First-principles data

[HSE06] wurtzite AlN (P63mc), Be on Al's site next to Ca on Al's site, charge -1, spin 1/2, about C1 symmetry, nucleus: Al with 4 N at 1.88 to 1.90 Å, 4.35 Å from the atom with the most spin (remark: the isotropic part lacks core polarization): ²⁷Al isotropic hyperfine coupling constant = 10.4 MHz, b(²⁷Al) = (A∥ − A_iso)/2 = 2.91 MHz
[HSE06] alpha-Al2O3 (R-3c), Zr on Al's site next to interstitial H, charge +1, spin 1/2, about C1 symmetry, nucleus: Al with 6 O at 1.88 to 1.94 Å and 1 H at 1.95 Å, 1.95 Å from the atom with the most spin (remark: this charge is never the stable one; the isotropic part lacks core polarization): ²⁷Al isotropic hyperfine coupling constant = -14.2 MHz, b(²⁷Al) = (A∥ − A_iso)/2 = 0.71 MHz